Calculated properties

When the AuAg3In(11-20) surface (R3m) (film thickness 10.4 Å) is calculated with HSE06, the work function Φ is 4.10 eV. When the silver difluoride(101) surface (I4/mcm) (film thickness 3.7 Å) is calculated with r2SCAN+SOC, the work function Φ is 6.95 eV. We ran r2SCAN+SOC on the Mg2LaPd2(100) surface (I4/mmm) (film thickness 10.3 Å) and found that its work function Φ is 3.47 eV. When the (101) surface of PdTl2 (I4/mcm) (4.4 Å film) is calculated with GGA-PBEsol, the work function Φ is 4.07 eV.